We ran r2SCAN+rVV10 on the S-covered Ru(0001) surface at θ = 0.25 ML (remark: the added element's arrangement is assumed) and found that its d-band centre of top-layer Ru relative to the Fermi level is -1.73 eV.